DFT results

At the HSE06 level, KHg4Bi2As [P4/mmm, #123] (remark: doubtful: it includes the strain energy of another functional's geometry) shows an E_mix (ref. KHg4Bi3 and KHg4As3, both P4/mmm) of 35.84 meV atom⁻¹.